Computed values

At the GGA-PBE level, TiNi2Au in Fm-3m (remark: without LO-TO splitting) shows a top zone-centre optical mode of 218 cm-1.